First-principles data

Task: estimate the vdW-DF2 result for XeF2 on clean Cu(100) (coverage 0.99 per nm², reacted: split into Xe (on Cu) and 2 × F (on Cu), 2 Xe-F bonds opened) (remark: the same calculation in r2SCAN+rVV10 missed its lab check).
Answer: reactive adsorption energy from the gas (negative if exothermic) -4.89 eV

Q: What does ωB97M-V//r2SCAN+rVV10 give for SiH2Cl2 on AlN(0001) covered by F at three-quarters of a monolayer, counted per top Al atom (coverage 1.00 per nm², reacted: split into SiH2Cl (on Al and F) and Cl (on Al), 1 Si-Cl bond opened) (remark: not checked against measurements; the slab has an unscreened polarization field; other products may be lower)?
A: The reactive adsorption energy from the gas (negative if exothermic) is -2.01 eV.